Simulation summary

We ran DFT-HSE06 on a Rh atom occupying a Sr lattice site in cubic perovskite strontium titanium oxide (remark: less sure for a partly filled d or f shell; the host's gap is unsure) and found that its (2+/+) thermodynamic transition level above the valence band edge is 0.81 eV, its (2+/+) thermodynamic transition level below the conduction band edge is 2.52 eV, its (+/−) thermodynamic transition level above the valence band edge is 2.35 eV and its (+/−) thermodynamic transition level below the conduction band edge is 0.98 eV.